Simulation summary

- B-Nb2O5 (space group C2/c), interstitial Na: HSE06 nearest-neighbour Na–O distance, charge state +1 2.08 Å, nearest-neighbour Na–O distance, charge state 0 2.08 Å
- GaInO4Zn (space group P2/m, #10), pair made of Si replacing Ga and N replacing O (Si_Ga–N_O), Ga and Zn ordered in rows, charge +1, spin 1/2, on the O site with 2 Ga and 2 Zn at a mean 2.03 Å, about C1 symmetry, nucleus: In with 6 O at 2.13 to 2.28 Å, 3.26 Å from the atom with the most spin: r²SCAN on HSE06 geometries (remark: the isotropic part lacks core polarization) ¹¹⁵In isotropic hyperfine constant -10.8 MHz, ¹¹⁵In dipolar hyperfine coupling T (A∥ = A_iso + 2T) -0.30 MHz